Simulation summary

CdZn2Se2S in Cc
functional: GW (G₀W₀@PBEsol)
calculated band gap: 2.0 eV

LiAg3I4 in I-42m, +3% biaxial strain in the (001) plane
functional: r²SCAN
strain normal to the (001) plane: -4.967 %

NiAuSn4 in P4/mmm
functional: PBEsol+DMFT
largest lasting moment of a d shell in the paramagnet: 0.043 μB
largest instantaneous moment of a d shell: 0.953 μB
mass enhancement of the quasiparticles: 1.074

InGa3AlP5 in R3m
functional: PET-OMAD-S (machine-learned potential)
elastic constant C44: 34.32 GPa
Poisson's ratio (Hill average): 0.276
Vickers hardness (empirical estimate): 6.012 GPa
longitudinal speed of sound in a polycrystal: 5.696 km/s
transverse speed of sound in a polycrystal: 3.171 km/s
elastic Debye temperature: 379.8 K